crystal & theory & remark & result \\
\hline
WTe2 (001)/rhombohedral InSe (0001) interface & r2SCAN+rVV10 & this method failed a lab check: work of separation & W_sep 0.259 J m-2 \\
SnO (001) on Ta3N5 (110) & r2SCAN+rVV10 with HSE06 band edges & - & Ev(SnO) - Ev(Ta3N5) 1.73 eV; Ec(SnO) - Ec(Ta3N5) -0.268 eV \\
TaBO4 (110) on SnO2 (100) & r2SCAN+rVV10 with HSE06 band edges & - & Ev(TaBO4) - Ev(SnO2) 0.432 eV; Ec(TaBO4) - Ec(SnO2) 2.87 eV \\
P63/mmc Cr2AlC(0001) on P4mm PbTiO3(100) & r2SCAN+rVV10 with HSE06 band edges & this method failed a lab check: a barrier's change between two metals on one substrate & electron barrier height 0.293 eV; hole barrier height 2.56 eV \\